When Al3ZnAg12 [P4/mmm] is calculated with DFT-r2SCAN, the per-atom electron population of the occupied Ag(4d) states is 9.8, the DOS-weighted average of E − E_F over occupied Ag 4d states is -5.24 eV, the per-atom electron population of the occupied Zn(3d) states is 10, the DOS-weighted average of E − E_F over occupied Zn 3d states is -7.73 eV, the per-atom electron population of the occupied Al(3p) states is 2.6 and the DOS-weighted average of E − E_F over occupied Al 3p states is -3.49 eV.
We ran r²SCAN+rVV10 on CuFrCl6 [P-1] and found that its average Bader charge of Fr is 0.90 e, its average Bader charge of Cu is 1.00 e and its average Bader charge of Cl is -0.32 e.
When Ca2Mn2Ge2N [C2/m] is calculated with DFT-r2SCAN (remark: metallic, and in good metals electrons carry most of the heat), the B/G is 1.35, the longitudinal sound velocity is 5.52 km/s, the transverse sound velocity is 3.37 km/s, the mean sound speed is 3.72 km/s, the Debye characteristic temperature is 425 K and the glass limit of κ_lat is 1.0 W m⁻¹ K⁻¹.
When vanadium dioxide [P-1] is calculated with r²SCAN+U, the average Bader charge of V is 2.21 e and the average Bader charge of O is -1.11 e.